Simulation summary

the reaction HCHO* → CH2* + O* on Rh(111) precovered with 1.9 (EtCp) per nm², 1.57 nm² cell / r²SCAN+rVV10//rev-vdW-DF2 (remark: the same calculation in rev-vdW-DF2 missed its lab check on clean surfaces' barriers; the slab's lower magnetic state isn't used) / forward barrier Ea,fwd, referenced to the adsorbed reactant: 1.12 eV / Ea of the reverse step, with the products adsorbed apart as the reference: 1.35 eV